Computed values

barium calcium tantalate (space group P-3m1, no. 164)
functional: LDA
mean electron mass: 0.58 m_e